* ε-indium(II) selenide, Re incorporated on the In sublattice (site 2 of 2), 1 in 16: r2SCAN (remark: doubtful) total spin magnetic moment of the cell 0.000 μ_B, maximum local spin moment 0.000 μ_B
* MgGaAlSe2Te2 in P1, Bi substituting for Se (site 1 of 2), 1 in 10: PBEsol total spin magnetic moment of the cell 1 μ_B, maximum local spin moment 0.257 μ_B
* Cs$_{4}$RbCuO$_{2}$Se in P4/mmm, tetragonal, Ba incorporated on the Rb sublattice, 1 in 4: PBEsol total spin magnetic moment of the cell 0.926 μ_B, maximum local spin moment 0.009 μ_B
* Ga3Al5PAs7 in Pm, neutral As vacancy (site 7 of 7), 32-atom cell: SCAN+rVV10 (remark: doubtful) total spin magnetic moment of the cell 0.986 μ_B
* K3Ta2NbO9 in Cmmm, neutral Ta vacancy, 30-atom cell: WC total spin magnetic moment of the cell 5 μ_B, maximum local spin moment 0.979 μ_B
* rhombohedral SnFeLa₂O₆ in R3̄, zirconium dopant on a lanthanum site, 1-in-6 replacement: r2SCAN (remark: not the ground state) total spin magnetic moment of the cell 13 μ_B, maximum local spin moment 3.966 μ_B
* copper(I) tetracyanoborate in P-43m, cubic, Co incorporated on the B sublattice, 1 in 4: PBEsol total spin magnetic moment of the cell 2 μ_B, maximum local spin moment 0.936 μ_B
* BaAlBO$_{3}$F$_{2}$ in P6$_{3}$/m, hexagonal, neutral Al vacancy, 48-atom cell: LDA total spin magnetic moment of the cell 3 μ_B, maximum local spin moment 0.676 μ_B
* lithium titanium pyrophosphate in P2$_{1}$, monoclinic, As incorporated on the P sublattice (site 2 of 2), 1 in 8: r2SCAN total spin magnetic moment of the cell 2 μ_B, maximum local spin moment 0.753 μ_B
* cubic La2O3 in Ia-3, Nb substituting for La (site 1 of 2), 1 in 16: r²SCAN+D3(BJ) (remark: doubtful: the moment doesn't fit the electron count, so bands are partly filled on this k-mesh) total spin magnetic moment of the cell 1.033 μ_B, maximum local spin moment 0.531 μ_B
* Sr$_{2}$HFCl$_{2}$ in P-4m2, tetragonal, S incorporated on the Cl sublattice, 1 in 16: PBEsol total spin magnetic moment of the cell 1 μ_B
* monoclinic disilver carbonate, Ni incorporated on the C sublattice, 1 in 6: SOGGA11 (remark: doubtful: the moment doesn't fit the electron count, so bands are partly filled on this k-mesh) total spin magnetic moment of the cell 3.452 μ_B, maximum local spin moment 1.829 μ_B